Calculated properties

Calculations on the reaction N-H* + MgCp2 → N-Mg(C5H5)* + CpH (first ligand exchange) on α-cristobalite SiO2(101) with 4.9 NH2 per nm² (1.63 nm² cell) with rev-vdW-DF2//r2SCAN+rVV10 (remark: r2SCAN+rVV10 missed its lab check on barriers; the surface is metastable, as it has a lower form) yield a transition-state energy above the adsorbed reactants of 0.78 eV, a TS energy relative to isolated reactants of -0.14 eV, a reverse barrier (from the adsorbed state) of 0.42 eV and an overall E_a (max. rise from any state to a later state, incl. desorption) of 0.78 eV.